r2SCAN+U predicts that manganese iron fluoride (Mn₂Fe₃F₁₃) (space group Cmmm, orthorhombic) has a bulk modulus of 81 GPa. DFT (r2SCAN) gives V3O4 (space group Fd-3m) a bulk modulus of 201 GPa. DFT (r2SCAN) predicts that Sc2Rh3In (space group P-3m1) has a bulk modulus of 160 GPa. DFT (r2SCAN) predicts that intermetallic Ti₂VAl (space group Fm-3m, cubic) has a bulk modulus of 120 GPa. DFT-PBEsol gives cobalt nickel boride (CoNi₂B) (space group Pnma, orthorhombic) a bulk modulus of 258 GPa. r2SCAN+U predicts that copper tin oxide (Cu₂SnO₄) (space group I4₁/amd, tetragonal) has a bulk modulus of 103 GPa. DFT (r2SCAN) gives SnFe₂CdAg₄O₈ (space group C2/m, monoclinic) a bulk modulus of 130 GPa. r2SCAN+rVV10 predicts that CdSrFr₄Po₄ (space group I222, orthorhombic) has a bulk modulus of 14 GPa. DFT (r2SCAN) predicts that Sr2BeSi2O7 (space group P-421m) has a bulk modulus of 113 GPa. DFT (r2SCAN) gives intermetallic MnRhGa (space group P3m1, trigonal) a bulk modulus of 157 GPa. DFT (r2SCAN) predicts that manganese rhodium carbide (Mn₉Rh₉C₂) (space group P4₂/m, tetragonal) has a bulk modulus of 189 GPa. r2SCAN+rVV10 predicts that thallium lead bismuth selenide (TlPb₂BiSe₄) (space group P4/mmm, tetragonal) has a bulk modulus of 55 GPa.